Formula  Symmetry  Case  Theory  Remark  Result
tetragonal Co2Si2Zr  I4/mmm, tetragonal  -  rSCAN  -  density of states within about 0.4 eV of the Fermi energy 0.510 states/eV per atom
Co3PdN  Pm-3m  neutral N vacancy, 40-atom cell  r2SCAN meta-GGA  -  density of states within about 0.4 eV of the Fermi energy 0.646 states/eV per atom; spin polarization ratio near the Fermi energy -76.38 %; net spin magnetisation per cell 46.05 μ_B; maximum local spin moment 2.061 μ_B
monoclinic NiSnTe4  P2/m, monoclinic  -  DFT (PBEsol)  -  density of states within about 0.4 eV of the Fermi energy 0.526 states/eV per atom
tetragonal Ag2GeSiSr  I4mm, tetragonal  As substitutional on Si (AsSi), 1/5 substitution  DFT (PBEsol)  -  density of states within about 0.4 eV of the Fermi energy 0.291 states/eV per atom
Pd6Au5In  Immm  neutral Pd vacancy (next to 6 Au, 2 In and 4 Pd), 36-atom cell  TASK  -  density of states within about 0.4 eV of the Fermi energy 0.379 states/eV per atom
orthorhombic Hf2MoN2Ti  Amm2, orthorhombic  C substitutional on N (CN) (next to 4 Hf, 1 Mo and 1 Ti), 1/8 substitution  r2SCAN meta-GGA  -  density of states within about 0.4 eV of the Fermi energy 0.493 states/eV per atom
hexagonal CN2Nb2W  P-6m2, hexagonal  neutral Nb vacancy (VNb), 24-atom supercell  r2SCAN meta-GGA  -  density of states within about 0.4 eV of the Fermi energy 0.208 states/eV per atom
Cr8Ru  I4/mmm  neutral Cr vacancy (14-fold site), 27-atom cell  HSE06 hybrid DFT  -  density of states within about 0.4 eV of the Fermi energy 0.551 states/eV per atom
Ta3Mo3Al2C4  P-3m1  neutral Ta vacancy (3-fold site), 48-atom cell  DFT (PBEsol)  doubtful: the cell isn't fully relaxed  density of states within about 0.4 eV of the Fermi energy 0.476 states/eV per atom
trigonal ordered SnS1.5Te0.5  P3m1, trigonal  neutral Te vacancy (VTe), 24-atom supercell  HSE06+D3(BJ)  -  density of states within about 0.4 eV of the Fermi energy 0.203 states/eV per atom
tetragonal Ga4Pd3Y  P4/mmm, tetragonal  Ag substitutional on Pd (AgPd) (8-fold site), dopant: Ag, 16.7%  HSE06 hybrid DFT  -  density of states within about 0.4 eV of the Fermi energy 0.389 states/eV per atom
cubic AlMo2Ti  F-43m, cubic  -  DFT-LDA  -  density of states within about 0.4 eV of the Fermi energy 0.918 states/eV per atom
La2Rh4AgSb3  P-4m2  -  N12  -  density of states within about 0.4 eV of the Fermi energy 0.689 states/eV per atom
TaIrSi  Pnma  Ag substituting for Ta, 25% Ag  HSE06 hybrid DFT  -  density of states within about 0.4 eV of the Fermi energy 0.363 states/eV per atom
triclinic AsNb5Te2  P1, triclinic  middle pair  vdW-DF  -  density of states within about 0.4 eV of the Fermi energy 0.639 states/eV per atom
CaGa2Al  Pnma  -  HSE06 hybrid DFT  -  density of states within about 0.4 eV of the Fermi energy 0.258 states/eV per atom
monoclinic As2Mo3P6W  Cm, monoclinic  Si substitutional on P (SiP) (site 2 of 6), 1/18 substitution  r2SCAN meta-GGA  -  density of states within about 0.4 eV of the Fermi energy 0.204 states/eV per atom
trigonal C6Ta3WZr2  P-3m1, trigonal  -  AM05  -  density of states within about 0.4 eV of the Fermi energy 0.315 states/eV per atom
Ag4Al  C2/m  -  r2SCAN meta-GGA  -  density of states within about 0.4 eV of the Fermi energy 0.269 states/eV per atom
cubic TiW3  Fm-3m, cubic  neutral Ti vacancy (VTi), 32-atom supercell  r2SCAN+SOC  -  density of states within about 0.4 eV of the Fermi energy 0.765 states/eV per atom
Y3Pd2  R-3  neutral H interstitial, 30-atom cell  DFT (PBEsol)  -  density of states within about 0.4 eV of the Fermi energy 0.948 states/eV per atom
tetragonal AsCa2NZn  P4/mmm, tetragonal  Sn substitutional on As (SnAs), 1/6 substitution  WC  -  density of states within about 0.4 eV of the Fermi energy 0.130 states/eV per atom
tetragonal AuIn3Pd12  P4/mmm, tetragonal  Ge substitutional on In (GeIn) (site 2 of 2), 1/6 substitution  r2SCAN+SOC  -  density of states within about 0.4 eV of the Fermi energy 0.735 states/eV per atom
monoclinic Au2CuNi3Sn2  Pm, monoclinic  neutral Cu on the Ni site (CuNi) (site 3 of 3), 32-atom supercell  DFT (PBEsol)  -  density of states within about 0.4 eV of the Fermi energy 0.547 states/eV per atom